Computed values

EuSO4 (Pnma) by r²SCAN+U, with Eu²⁺ and U = 5 eV → band gap with the 4f electrons by r2SCAN+U 4.27 eV
YGdN2 (R-3m), U: 6, valence: 3 by r²SCAN+U, with Gd³⁺ and U = 6 eV → band gap with the 4f electrons by r2SCAN+U 0.00 eV
CaEuC2O6 (R-3) by r²SCAN+U, with Eu²⁺ and U = 5 eV → band gap with the 4f electrons by r2SCAN+U 3.48 eV
Eu2RuH6 (Fm-3m) by r²SCAN+U, with Eu²⁺ and U = 5 eV → band gap with the 4f electrons by r2SCAN+U 1.84 eV
cubic HfEuO3 by r²SCAN+U, with Eu²⁺ and U = 5 eV → band gap with the 4f electrons by r2SCAN+U 2.93 eV
EuPSO7 (P1), U: 5, valence: 3 by r²SCAN+U, with Eu³⁺ and U = 5 eV → band gap with the 4f electrons by r2SCAN+U 1.93 eV
EuSiF6 (R-3) by r²SCAN+U, with Eu²⁺ and U = 5 eV → band gap with the 4f electrons by r2SCAN+U 4.23 eV
EuTe (P63/mmc) by r²SCAN+U, with Eu²⁺ and U = 5 eV → band gap with the 4f electrons by r2SCAN+U 1.26 eV
Eu2H6BBr (Pmm2) by r²SCAN+U, with Eu²⁺ and U = 5 eV → band gap with the 4f electrons by r2SCAN+U 2.46 eV
Eu(OH)2·H2O (Pmc21) by r²SCAN+U, with Eu²⁺ and U = 5 eV → band gap with the 4f electrons by r2SCAN+U 1.83 eV
EuIF (R-3m) by r²SCAN+U, with Eu²⁺ and U = 5 eV → band gap with the 4f electrons by r2SCAN+U 2.61 eV
BeEuLiF5 (P3) by r²SCAN+U, with Eu²⁺ and U = 5 eV → band gap with the 4f electrons by r2SCAN+U 4.50 eV
KPrTe4 (P4/nbm), U: 5, valence: 3 by r²SCAN+U, with Pr³⁺ and U = 5 eV → band gap with the 4f electrons by r2SCAN+U 0.52 eV
Eu2LaF7 (Imm2) by r²SCAN+U, with Eu²⁺ and U = 5 eV → band gap with the 4f electrons by r2SCAN+U 2.35 eV
Eu2CaH6 (P-62m) by r²SCAN+U, with Eu²⁺ and U = 5 eV → band gap with the 4f electrons by r2SCAN+U 1.91 eV
Eu2VO4 (I4/mmm) by r²SCAN+U, with Eu²⁺ and U = 5 eV → band gap with the 4f electrons by r2SCAN+U 0.00 eV
EuB2O3F2 (Pnc2) by r²SCAN+U, with Eu²⁺ and U = 5 eV → band gap with the 4f electrons by r2SCAN+U 5.14 eV
Al2EuH8 (C2/m) by r²SCAN+U, with Eu²⁺ and U = 5 eV → band gap with the 4f electrons by r2SCAN+U 1.95 eV
Eu2SiO4 (C2221) by r²SCAN+U, with Eu²⁺ and U = 5 eV → band gap with the 4f electrons by r2SCAN+U 2.09 eV
Ra2GdBiO6 (Fm-3m), U: 5, valence: 3 by r²SCAN+U, with Gd³⁺ and U = 5 eV → band gap with the 4f electrons by r2SCAN+U 2.53 eV
CuLuYbSe3 (Cmcm), U: 5, valence: 2 by r²SCAN+U, with Yb²⁺ and U = 5 eV → band gap with the 4f electrons by r2SCAN+U 1.21 eV
Cu2Ni3Eu (P6/mmm) by r²SCAN+U, with Eu²⁺ and U = 5 eV → band gap with the 4f electrons by r2SCAN+U 0.00 eV
YbOCl (R-3m), U: 5, valence: 3 by r²SCAN+U, with Yb³⁺ and U = 5 eV → band gap with the 4f electrons by r2SCAN+U 2.82 eV